Calculated properties

formula, symmetry, system, theory, result
SnSi2CGe2 (010), Imm2, 3.8 Å slab, DFT (PBEsol), mean distance to the nearest neighbour 2.276 Å; distance between the film's outermost nuclei 2.993 Å; shortest distance between two atoms 1.934 Å
SrGa2Al2 (010), C2/m, 4.4 Å slab, DFT (PBEsol), mean distance to the nearest neighbour 2.777 Å; distance between the film's outermost nuclei 2.458 Å; shortest distance between two atoms 2.624 Å
Ga3P2Sb (010), Imm2, 12.2 Å slab, DFT (PBE), mean distance to the nearest neighbour 2.426 Å; distance between the film's outermost nuclei 10.59 Å; shortest distance between two atoms 2.382 Å
rhombohedral LaOF (0001), -, 20.1 Å slab, DFT (r2SCAN), mean distance to the nearest neighbour 2.459 Å; distance between the film's outermost nuclei 18.22 Å; shortest distance between two atoms 2.404 Å
Sc3Al, -, "(111) surface slab, ca. 10 Å thick, outermost scandium exchanged for zirconium", DFT (PBEsol), mean distance to the nearest neighbour 2.965 Å; height between the outermost atoms 7.464 Å; distance from a replaced site to the nearest atom of the rest of the film 2.946 Å
TiCrSb2, -, "(10-10) surface slab, ca. 14 Å thick, outermost antimony exchanged for bismuth", DFT (PBEsol), mean distance to the nearest neighbour 2.715 Å; height between the outermost atoms 13.24 Å; distance from a replaced site to the nearest atom of the rest of the film 2.783 Å
Si2N2O, -, "(110) surface slab, ca. 9 Å thick, outermost nitrogen exchanged for antimony", DFT (PBEsol), mean distance to the nearest neighbour 1.752 Å; height between the outermost atoms 9.992 Å; distance from a replaced site to the nearest atom of the rest of the film 2.547 Å
tetragonal ZrO2 (100), -, 7.1 Å slab, DFT (LDA), mean distance to the nearest neighbour 2.005 Å; distance between the film's outermost nuclei 5.643 Å; shortest distance between two atoms 1.987 Å
ZrTaN2 (10-10), P-3m1, 7.8 Å slab, DFT (PBEsol), mean distance to the nearest neighbour 2.149 Å; distance between the film's outermost nuclei 6.400 Å; shortest distance between two atoms 2.075 Å
B2 ScAl (110), -, 11.8 Å slab, DFT (PBEsol), mean distance to the nearest neighbour 2.885 Å; distance between the film's outermost nuclei 9.739 Å; shortest distance between two atoms 2.848 Å
TaVN2 (100), Imm2, 5.7 Å slab, DFT (PBEsol), mean distance to the nearest neighbour 2.014 Å; distance between the film's outermost nuclei 4.192 Å; shortest distance between two atoms 1.956 Å
HfNbO4 (010), Pmmn, 7.2 Å slab, DFT (PBE), mean distance to the nearest neighbour 2.010 Å; distance between the film's outermost nuclei 5.743 Å; shortest distance between two atoms 1.968 Å
Cd2Zn2Se3Te (010), Cm, 4.2 Å slab, DFT (PBEsol), mean distance to the nearest neighbour 2.448 Å; distance between the film's outermost nuclei 3.629 Å; shortest distance between two atoms 2.366 Å
TiTaC, P3m1, "(11-20) surface, 9.2 Å film", DFT (PBEsol), mean distance to the nearest neighbour 2.079 Å; distance between the film's outermost nuclei 7.535 Å; shortest distance between two atoms 2.021 Å
Cd2ZnS2Se, Imm2, "(010) surface, 12.2 Å film", DFT (PBEsol), mean distance to the nearest neighbour 2.394 Å; distance between the film's outermost nuclei 10.28 Å; shortest distance between two atoms 2.290 Å
bcc Fe, Im-3m, "(001) surface, 7.1 Å film", DFT (PBE), mean distance to the nearest neighbour 2.453 Å; distance between the film's outermost nuclei 5.727 Å; shortest distance between two atoms 2.445 Å